With RPBE, we obtain for a near-interface As-Ga3 dangling bond for HfO2 on GaAs(110) (1.2 Å into the GaAs from interface 2, the lower (110) face of GaAs against HfO2, total charge 0, reaction: As• + NH3 → As-NH2 + H) (remark: one path at one site in one model; the released atom ends up bonded, not free; not checked against measurements) an energy of the initial state with respect to the neutral dangling bond plus free NH3 of 0.67 eV and an energy of the reaction-path end point relative to the neutral dangling bond and NH3 at infinite separation of 2.38 eV.